{"formula": "Ca5Pt3 intermetallic", "sg": "I4/mcm, No. 140", "xc": "r2SCAN meta-GGA", "heat of formation [eV per atom]": -0.85}
{"formula": "Mg4TeSe2S", "sg": "Pmn21", "xc": "r2SCANh", "heat of formation [eV per atom]": -1.44}
{"formula": "rhombohedral BiAlO3", "sg": "R3c, No. 161", "xc": "r2SCAN0", "computed band-gap energy [eV]": 5.30}
{"formula": "Cu2Al2TeSe3", "sg": "C2", "xc": "r2SCAN's bands fitted to HSE06's (with spin-orbit coupling)", "band gap used in the calculation (HSE06 with spin-orbit coupling) [eV]": 2.01}
{"formula": "Sc3MgIn intermetallic", "sg": "Cmcm, No. 63", "xc": "r2SCAN meta-GGA", "compression modulus [GPa]": 62}
{"formula": "SrMg2N2", "sg": "P-3m1", "xc": "the Bethe-Salpeter equation for an X-ray absorption spectrum (on r2SCAN's bands)", "BSE-calculated cross-section σ at the first peak of the nitrogen K-edge NEXAFS spectrum [Mb]": 2.21}
{"formula": "CuPt-ordered GaAlAs2", "sg": "R3m", "case": "gap: HSE06, wavelength: 193, thickness: 500", "xc": "an independent-particle absorption spectrum (r2SCAN, shifted to HSE06's gap)", "computed absorption onset relative to the band gap [eV]": 0.06, "real refractive index (193 nm)": 1.96, "birefringence value (Δn) at λ = 193 nm": 0.047}
{"formula": "mercury beryllium sulfide (HgBeS2)", "sg": "I-42d, No. 122", "xc": "DD-r2SCANH with spin-orbit coupling", "difference between the lowest direct and fundamental band gaps (E_dir − E_g) in DD-r2SCANH [eV]": 0.00}